Computed values

AM05 predicts that BaTaBiO6 (P312) has an enthalpy of formation of -2.1 eV/atom.
DFT-LDA gives K3NbSe4 (I-43m) (remark: doubtful: it includes the strain energy of another functional's geometry) an enthalpy of formation of -1.1 eV/atom.
GGA-PBEsol gives Ga2Al4P3N3 (P3m1) an enthalpy of formation of -0.6 eV/atom.
r²SCAN predicts that In4GaPAs4 (Imm2) has an enthalpy of formation of -0.4 eV/atom.
Experimentally, MgSeO4 (phase not stated) has a formation enthalpy of -971.32 kJ/mol (powder, 298.15 K, solution calorimetry). BLYP gives MgSeO4 (I-4) (remark: doubtful: it includes the strain energy of another functional's geometry) an enthalpy of formation of -1.4 eV/atom.
AM05 gives MoNbAl6 (C2/m) an enthalpy of formation of -0.3 eV/atom.
DFT-LDA gives Fe5NiGa2 (I4/mmm) (remark: doubtful: it includes the strain energy of another functional's geometry) an enthalpy of formation of -0.1 eV/atom.
TM predicts that Ti2RuMoN2 (Imm2) (remark: doubtful: it includes the strain energy of another functional's geometry) has an enthalpy of formation of -0.8 eV/atom.
DFT-LDA gives Fe4Al3 (I4/mmm) (remark: doubtful: it includes the strain energy of another functional's geometry) an enthalpy of formation of -0.2 eV/atom.
HSE predicts that ScW2Si2 (P4/mbm) has an enthalpy of formation of -0.3 eV/atom.
optB88-vdW gives KNa2ZnH5 (Immm) (remark: doubtful: it includes the strain energy of another functional's geometry) an enthalpy of formation of -0.2 eV/atom.
r²SCAN gives CaCu2Al (P6_3/mmc) an enthalpy of formation of -0.3 eV/atom.
r²SCAN gives BeCu2Br3Cl (Cm) an enthalpy of formation of -0.8 eV/atom.
PET-OMat-S (machine-learned potential) gives MgZn3STe3 (Amm2) an enthalpy of formation of -0.6 eV/atom.
MACE-MPA-0 (machine-learned potential) gives Pd2LiSn (Fm-3m) an enthalpy of formation of -0.7 eV/atom.
GGA-PBEsol predicts that Mg5ZnTe2SSe3 (P1) has an enthalpy of formation of -1.0 eV/atom.
GGA-PBEsol gives Cd4LaY (F-43m) an enthalpy of formation of -0.3 eV/atom.
GGA-PBEsol gives GaB2P2Sb (P3m1) an enthalpy of formation of 0.0 eV/atom.
SevenNet-0 (machine-learned potential) gives MgSF (C2/m) an enthalpy of formation of -2.1 eV/atom.
DFT-LDA predicts that Hf2MoAu (P4/mmm) has an enthalpy of formation of -0.4 eV/atom.
PET-OMAD-S (machine-learned potential) predicts that InGa2As3 (C2/m) has an enthalpy of formation of -0.1 eV/atom.
HSE predicts that Ba3SrO8 (Imm2) has an enthalpy of formation of -1.9 eV/atom.
GGA-PBEsol gives KMg4P3 (P4/mmm) an enthalpy of formation of -0.6 eV/atom.
mBEEF predicts that SrHgC2O6 (R-3) (remark: doubtful: it includes the strain energy of another functional's geometry) has an enthalpy of formation of -1.8 eV/atom.